DFT results

| crystal | case | functional | d_Si-C (new bond, final state) [angstrom] | d_H-C (new bond, final state) [angstrom] |
|---|---|---|---|---|
| otherwise hydrogen-covered (0001) face of 4H-SiC with bilayer steps | reaction SiH2Cl2(g) → SiHCl2* + H* (dissociative adsorption) at two neighbouring atoms of a step's edge (bare C and bare C), 2.62 nm² surface cell | r2SCAN+rVV10 | 1.90 | 1.10 |